DFT results

- shorted metal-ferroelectric-metal structure of Pca2_1 Hf0.5Zr0.5O2(001) with N-terminated TiN(111) as top and bottom electrodes, 8 cation planes thick, ordered alloy, rock-salt TiN strained to fit the film, abrupt single-domain model, polarization counted from cubic fluorite, with 1/2 O removed for each outermost cation at its top interface, polarized away from the top interface, planes counted from the interface that the polarization points away from: r2SCAN+rVV10 (remark: not checked against measurements) LDOS at EF (cation plane 1) 0.016 per eV per cation, LDOS at EF (cation plane 2) 0.00052 per eV per cation, LDOS at EF (cation plane 3) 4e-05 per eV per cation, LDOS at EF (cation plane 4) 3.5e-06 per eV per cation, LDOS at EF (cation plane 5) 6.6e-06 per eV per cation, LDOS at EF (cation plane 6) 7.5e-05 per eV per cation